a-InGaZnO$_4$ with 6.9 surface OH sites per nm², band of the bend of OH bonded to two Zn (the lower in wavenumber of 2 such; one mode per cell) at the reacting site after the step O-H* + SiH3(NiPr2) → O-SiH3* + HNiPr2, in-plane cell area of 1.2 nm² / r²SCAN+rVV10 (remark: such values missed their lab check in r2SCAN+rVV10; one small patch, and a learned potential made the glass; the product may have lower forms; less sure, as it couples to atoms that were held) / harmonic wavenumber 694 cm-1 / harmonic wavenumber with D in place of H 516 cm-1
4H-carborundum, $\mathrm{Mg_{Si}}$-$\mathrm{F_{i}}$ pair, 4H polytype, charge 0, Cs symmetry, local vibrational mode: the 2nd highest of 6, mainly a stretch of C-F / HSE06 at r²SCAN's lattice (remark: may lie within the host's longitudinal optical band) / harmonic wavenumber 1013 cm-1
Si(100)-(2×1) with the dangling bond of each dimer atom saturated by H, loss peak (mostly the Si-H stretch of SiH bonded to three Si) in the infrared difference spectrum (after less before, reacting groups only, field normal to the surface, 20 cm-1 line width) of the step Si-H* + Hf(MeCp)2Me(OMe) → Si-Hf(MeCp)2(OMe)* + CH4, in-plane cell area of 1.2 nm² / r²SCAN+rVV10 (remark: the product may have lower forms) / harmonic wavenumber 2161 cm-1
(101)-oriented alpha-cristobalite SiO$_2$ with 4.9 Q3 Si-OH surface sites per nm², band of the Hf-O stretch of OH bonded to Hf (mixed with the bend of OH bonded to Hf; the lower in wavenumber of 2 such; one mode per cell) at the reacting site before the step O-Hf(C5H5)(OH)2* + H2O → O-Hf(OH)3* + CpH (earlier: HfCp(NMe2)3 binds at O-H and loses NMe2 as HNMe2, then H2O replaces the grafted group's NMe2 with OH, releasing HNMe2 (twice)), in-plane cell area of 1.6 nm² / rev-vdW-DF2 (remark: such values missed their lab check in r2SCAN+rVV10; less sure, as it couples to atoms that were held) / harmonic wavenumber 590 cm-1
bare W(110), band of the wag of CH2 bonded to C and S (mixed with the rock of CH3 bonded to C; one mode per cell) at the reacting site after the step EtSH → SEt* + H* (EtSH dissociates at a bond to H), 1.1 nm² cell / PBEsol (remark: such values missed their lab check in r2SCAN+rVV10; the product may have lower forms) / harmonic wavenumber 1181 cm-1
diamond-cubic germanium, $\mathrm{Bi_{Ge}}$-$\mathrm{S_{Ge}}$ pair, at the measured lattice, charge -1, Cs symmetry, local vibrational mode: the highest of 2, an asymmetric Ge-S-Ge stretch / RPBE / harmonic wavenumber (64-site cell, one k-point) 365 cm-1
hydroxylated monoclinic HfO2(-111), with 2.3 terminal OH and 2.3 bridging OH per nm², band of the bend of OH bonded to two Hf (mixed with the bend of SiH bonded to Hf and two O; the 2nd highest in wavenumber of 4 such; one mode per cell) at the reacting site after the step O-H* + SiH3(NSi2H6) → O-SiH3* + disilazane, 1.3 nm² cell / rev-vdW-DF2 (remark: such values missed their lab check in r2SCAN+rVV10; the product may have lower forms) / harmonic wavenumber 913 cm-1
β-Si3N4(0001) with 6.0 NH2 and 6.0 NH per nm², band of the antisymmetric Si-C stretch of CH3 bonded to Si (mixed with the rock of CH3 bonded to Si; the lower in wavenumber of 2 such; one mode per cell) at the reacting site after the step N-H* + SiMe3(NMe2) → N-SiMe2(NMe2)* + CH4, 1.5 nm² cell / rev-vdW-DF2 (remark: such values missed their lab check in r2SCAN+rVV10; the product may have lower forms) / harmonic wavenumber 660 cm-1
CuAu-type In$_{0.5}$Ga$_{0.5}$As, $\mathrm{V_{In}}$-$\mathrm{H_{i}}$ pair, In and Ga in alternate (001) planes (the real alloy is mostly random), charge -1, Cs symmetry, local vibrational mode: the highest of 3, mainly a stretch of As-H / r²SCAN (remark: a nearby empty level may soften the modes too much) / harmonic wavenumber 2168 cm-1 / harmonic wavenumber (64-site cell, one k-point) 2109 cm-1 / harmonic wavenumber (D in place of the defect's H) 1543 cm-1
α-quartz GeO2 in P3121, Al on Ge's site next to P on Ge's site, charge 0, C1 symmetry, local vibrational mode: the 11th highest of 12, in a phonon gap / r²SCAN (remark: its lab check passed, but had no case like this; may lie within the host's longitudinal optical band) / harmonic wavenumber 348 cm-1 / harmonic wavenumber (¹⁸O in place of ¹⁶O at an O 1.73 Å from the defect's Al) 345 cm-1
Ru(0001), with a quarter layer of O in hcp hollows (2×2), band of the rock of CH3 bonded to N (mixed with the antisymmetric N-C stretch of CH3 bonded to N; the 2nd highest in wavenumber of 3 such; 2 modes per cell) at the reacting site after the step SiMe3(NMe2) → SiMe3* + NMe2*, 1.0 nm² cell / rev-vdW-DF2 (remark: such values missed their lab check in r2SCAN+rVV10; the product may have lower forms) / harmonic wavenumber (intensity-weighted mean) 1100 cm-1
A-lanthanum sesquioxide, $\mathrm{Si_{La}}$-$\mathrm{V_{O}}$ pair, charge +1, at a 4-fold site of O, C1 but nearly Cs symmetry, local vibrational mode: the highest of 3 / r²SCAN (remark: its lab check passed, but had no case like this) / harmonic wavenumber 696 cm-1 / harmonic wavenumber (³⁰Si in place of ²⁸Si at the defect's Si) 687 cm-1
adsorbate-free Ir(111), band of the C-H stretch of CH bonded to two C, Ir and Ru (one mode per cell) at the reacting site after the step Ru(EtCp)2 → C14H17Ru* + H* (Ru(EtCp)2 dissociates at a C-H bond of an ethyl's CH3), in-plane cell area of 1.0 nm² / rev-vdW-DF2 (remark: such values missed their lab check in r2SCAN+rVV10; the product may have lower forms) / harmonic wavenumber 2521 cm-1
wurtzite gallium mononitride, $\mathrm{B_{Ga}}$-$\mathrm{B_{Ga}}$ pair, charge +1, C1 symmetry, local vibrational mode: the 2nd highest of 13 found about its light atoms / RPBE at r²SCAN's lattice (remark: further local modes may be missing) / harmonic wavenumber 946 cm-1
ZB indium monophosphide, $\mathrm{Se_{P}}$-$\mathrm{H_{i}}$ pair, charge 0, C3v symmetry, local vibrational mode: the 2nd highest of 2 found about its light atoms, a bend or wag of H across its bond to In, 2-fold degenerate / r²SCAN / harmonic wavenumber 702 cm-1 / harmonic wavenumber (64-site cell, one k-point) 691 cm-1 / harmonic wavenumber (D in place of the defect's H) 507 cm-1
rhombohedral lanthanum aluminium oxide in R$\bar{3}$c, $\mathrm{N_{O}}$-$\mathrm{V_{Al}}$ pair, charge +1, C1 symmetry, local vibrational mode: the highest of 2, mainly a stretch of O-N / RPBE at r²SCAN's lattice (remark: its lab check passed, but had no case like this) / harmonic wavenumber 1071 cm-1
2H-tungsten(IV) sulfide, $\mathrm{C_{S}}$, 2H polytype, at the measured lattice, charge -1, C3v symmetry, local vibrational mode: the highest of 2, 2-fold degenerate / HSE06 / harmonic wavenumber 637 cm-1
adsorbate-free Al(111), band of the Mo-O stretch of O bonded to Al and Mo (one mode per cell) at the reacting site after the step MoO2Cl2 → MoOCl2* + O*, in-plane cell area of 1.1 nm² / rev-vdW-DF2 (remark: such values missed their lab check in r2SCAN+rVV10; the product may have lower forms) / harmonic wavenumber 682 cm-1
rocksalt magnesium monoxide, $\mathrm{B_{Mg}}$-$\mathrm{F_{O}}$ pair, charge +2, Cs symmetry, local vibrational mode: the 2nd highest of 4 / r²SCAN (remark: its lab check passed, but had no case like this) / harmonic wavenumber 1146 cm-1 / harmonic wavenumber (¹⁰B in place of ¹¹B at the defect's B) 1187 cm-1
adsorbate-free Mo(110), band of the umbrella of CH3 bonded to C (mixed with the antisymmetric deformation of CH3 bonded to C; the lower in wavenumber of 2 such; 2 modes per cell) at the reacting site after the step ZnEt2 → ZnEt* + Et*, in-plane cell area of 1.1 nm² / PBEsol (remark: such values missed their lab check in r2SCAN+rVV10; the product may have lower forms) / harmonic wavenumber (intensity-weighted mean) 1339 cm-1
hydroxylated (0001) surface of α-Al$_2$O$_3$ at a bridging OH coverage of 15.3 nm⁻², gain peak (mostly the symmetric C-H stretch of CH3 bonded to C) in the infrared difference spectrum (after less before, reacting groups only, field normal to the surface, 20 cm-1 line width) of the step Ru(dmbd)(CO)3 → Ru(dmbd)(CO)2* + CO (dmbd = 2,3-dimethylbutadiene), in-plane cell area of 1.4 nm² / r²SCAN+rVV10 (remark: such values missed their lab check in r2SCAN+rVV10; the product may have lower forms) / harmonic wavenumber 3013 cm-1
3C-gallium monophosphide, $\mathrm{Si_{Ga}}$-$\mathrm{V_{Ga}}$ pair, charge 0, Cs symmetry, local vibrational mode: the 3rd highest of 4 / r²SCAN (remark: the ground state's spin is unsure; a nearby empty level may soften the modes too much) / harmonic wavenumber 437 cm-1 / harmonic wavenumber (64-site cell, one k-point) 439 cm-1 / harmonic wavenumber (³⁰Si in place of ²⁸Si at the defect's Si) 430 cm-1
bixbyite diindium trioxide, $\mathrm{Si_{In}}$-$\mathrm{O_{i}}$ pair, charge +2, C1 symmetry, local vibrational mode: the 3rd highest of 5 / RPBE at r²SCAN's lattice (remark: its lab check passed, but had no case like this) / harmonic wavenumber 672 cm-1
zincblende Si$_{0.5}$Ge$_{0.5}$, $\mathrm{O_{i}}$-$\mathrm{O_{i}}$ pair, an ordered alloy, charge 0, Cs symmetry, local vibrational mode: the 2nd highest of 7, mainly a stretch of Si-O / RPBE at r²SCAN's lattice / harmonic wavenumber (64-site cell, one k-point) 879 cm-1